Calculated properties

α-cristobalite SiO2(101) with 4.9 single silanols per nm², gain peak (mostly the umbrella of CH3 bonded to C) in the infrared difference spectrum (after less before, reacting groups only, field normal to the surface, 20 cm-1 line width) of the step O-H* + Hf(OiPr)4 → O-Hf(OiPr)3* + iPrOH, 1.6 nm² cell | r2SCAN+rVV10 (remark: not checked against measurements; the product may have lower forms) | gain in integrated IR intensity per cell, taken as that of one line of matching height 13 km/mol
hydroxylated monoclinic-phase HfO2(-111) at 2.3 terminal plus 2.3 bridging OH per nm², reaction O-H* + TaF5 → O-TaF4* + HF (first ligand exchange), 1.31 nm² cell | transition-state theory on HSE06-D3(BJ)//r2SCAN+rVV10 (remark: r2SCAN+rVV10 missed its lab check on barriers; a higher saddle may lie on the way; a lower path may exist; the products lie above the transition state) | log_10 k(100 °C) for barrier crossing by the adsorbed reactant (k in s⁻¹) -3.4 | log_10 k(200 °C) for barrier crossing by the adsorbed reactant (k in s⁻¹) 0.0 | log_10 k(300 °C) for barrier crossing by the adsorbed reactant (k in s⁻¹) 2.2 | log_10 k(400 °C) for barrier crossing by the adsorbed reactant (k in s⁻¹) 3.7